Calculated properties

SevenNet-0 (machine-learned potential) predicts that Hf2O3 in C2/m has a shear modulus (Hill average) of 65.09 GPa, a Young's modulus (Hill average) of 167.2 GPa, a Poisson's ratio (Hill average) of 0.284, a longitudinal speed of sound in a polycrystal of 4.502 km/s, a transverse speed of sound in a polycrystal of 2.471 km/s and an elastic Debye temperature of 352.3 K.
MACE-MPA-0 (machine-learned potential) predicts that Mo4Ti3Nb2 in P-3m1, No. 164 has a shear modulus (Hill average) of 54.81 GPa, a Young's modulus (Hill average) of 149.4 GPa, an elastic constant C11 of 258.1 GPa, an elastic constant C12 of 138.6 GPa, an elastic constant C13 of 147.9 GPa and an elastic constant C33 of 246.8 GPa.
PBEsol gives nickel molybdate in Cmcm, No. 63 (↑↓↑↓ spin order) a net moment of 0.00 μB per atom.
optB86b-vdW predicts that MnWCaP2 in I-4m2, No. 119 (remark: doubtful: it includes the strain energy of another functional's geometry) has an energy of formation of -0.58 eV per atom.